{"compound": "the gas-phase ligand exchange MoO2I2 + AlH3 → MoH(O)2I + AlH2I", "method": "ωB97X-D3(BJ)", "Mo-I distance (reacting bond in the first reactant) [Å]": 2.57, "Mo-I Mayer bond order (reacting bond in the first reactant)": 1.12, "Hirshfeld charge on the Mo in the first reactant [e]": 0.75, "Al-H distance (reacting bond in the second reactant) [Å]": 1.59, "Al-H Mayer bond order (reacting bond in the second reactant)": 0.95, "Hirshfeld charge on the Al in the second reactant [e]": 0.49}
{"compound": "clean monoclinic ZrO₂(1̄11) surface", "system": "Mo atom (bonded to 2 O and 2 Cl, and to 2 O of the surface) of intact adsorbed MoO2Cl2, coverage 0.75 × 10¹⁴ cm⁻²", "method": "r²SCAN on r²SCAN+rVV10 geometries", "remark": "at best metastable, as a reacted form is lower", "Bader charge of Mo (ground state) [e]": 2.59}
{"compound": "gas-phase dissociation RuCpEt(CO)2⁺ → RuCpEt(CO) + CO⁺", "method": "ωB97M-V//ωB97X-D3(BJ)", "remark": "not checked against measurements", "dissociation energy at 0 K [eV]": 7.98}
{"compound": "wurtzite AlN", "space_group": "P63mc", "system": "Zr on Al's site, in its lowest form at each charge", "method": "DD-r²SCAN", "remark": "not checked against measurements", "lowest principal value of the elastic dipole (positive if it expands the crystal) (charge +1, Fermi level at the valence band top) [eV]": 10.4, "middle principal value of the elastic dipole (positive if it expands the crystal) (charge +1, Fermi level at the valence band top) [eV]": 10.4, "highest principal value of the elastic dipole (positive if it expands the crystal) (charge +1, Fermi level at the valence band top) [eV]": 13.7}
{"compound": "gaseous ScCl3(PH3)", "system": "name: trichloro(phosphine)scandium", "method": "ωB97M-V without VV10//ωB97X-D3(BJ)", "remark": "not checked against measurements", "mean static electronic polarizability [Å³]": 15.4}
{"compound": "α-cristobalite SiO₂(101) with 4.9 Q³ silanols/nm²", "system": "Al atom (bonded to 3 N, and to O of the surface) of intact adsorbed Al(NMe2)3, coverage 0.61 × 10¹⁴ cm⁻²", "method": "HSE06 ΔSCF on r²SCAN+rVV10 geometries", "remark": "its lab check passed, but had no case like this; its calibration, in a metal, may not carry over; at best metastable, as a reacted form is lower", "core-level Al 2p3/2 binding energy (from the vacuum level of the adsorbate-free surface, calibrated to one measured line) [eV]": 79.14}
{"compound": "a free-standing (001) film of 6 cation layers cut from polar orthorhombic (Pca21) HfO2", "system": "polar axis c, 1×2 cell, with 2 × (OH⁻ added on the positive face and H⁺ added on the negative face), doped with 1 Al for Hf and 1 F for O per 52 Å² cell, dopants in the middle layers", "method": "PBEsol on r²SCAN+rVV10 geometries", "remark": "not checked against measurements", "solution energy (taking up corundum and HF and giving off monoclinic HfO2 and H2O) [eV per Al]": 0.042}
{"compound": "reaction cyclo[CH(SiCl2)CHCHCHCH]* → cyclo[CH(SiCl)CHCHCHCH]* + Cl* on Si-terminated hexagonal MoSi2(10-11)", "method": "rev-vdW-DF2", "remark": "this method missed its lab check", "activation barrier from the adsorbed reactant [eV]": 0.12}
{"compound": "clean Cu(111) surface after addition of 4.6 F/nm²", "system": "recoil ejection of CuF from the surface, kick along the outward normal to the group CuF as a whole with ligands that it shared with its neighbours, which has 9 Cu-Cu and 2 F-Cu bonds to the surface and whose Cu lies 1.45 Å below the highest atom, 0.66 nm² cell at 0 K", "method": "r2SCAN meta-GGA", "mean length of its Cu-Cu bonds to the surface (before the kick) [Å]": 2.52, "mean length of its F-Cu bonds to the surface (before the kick) [Å]": 2.05, "Cu-F bond length within the group (before the kick) [Å]": 2.09, "total Bader charge of the group (before the kick) [e]": -0.52, "Bader charge of the kicked Cu (before the kick) [e]": 0.19, "mean Bader charge of the Cu bonded to it (before the kick) [e]": 0.10}
{"compound": "α-aluminum(III) oxide", "space_group": "R3̄c, rhombohedral", "system": "V_Al–Ge_Al, charge 0, spin 1, about C1 symmetry, nucleus: Al with 6 O at 1.84 to 1.99 Å, 1.87 Å from the atom with the most spin, mean of 2 alike", "method": "r²SCAN on HSE06 geometries", "remark": "the ground state is unsure", "quadrupole coupling eQVzz/h of ²⁷Al [MHz]": -1.76, "net spin on the atom (in its Voronoi cell) [electrons]": -0.005}
{"compound": "bare RuAl(110)", "system": "surface Ru atom (bonded to 6 Al and 4 Ru, and to I of the adsorbate; 0.1 Å above the adsorbate-free surface's top heavy atom; one of 6 alike) beside intact adsorbed HfI4, coverage 1.00 per nm²", "method": "r²SCAN ΔSCF on r²SCAN+rVV10 geometries", "remark": "its lab check passed, but had no case like this; partly dissociated, with a bond stretched by over 18%", "core-level Ru 3d5/2 binding-energy shift (relative to the substrate's own line) [eV]": -0.11, "initial-state part of the Ru 3d5/2 shift (relative to the substrate's own line) [eV]": 0.01, "final-state (screening) part of the Ru 3d5/2 shift (relative to the substrate's own line) [eV]": -0.12}
{"compound": "supported Sn_6 cluster on bare MgO(100)", "system": "no chemical reaction with the support", "method": "DFT (PBEsol)", "remark": "the same calculation in r2SCAN+rVV10 missed its lab check; the flat form isn't level", "energy of the heaped or upright form less the flat-lying form [eV]": -0.95}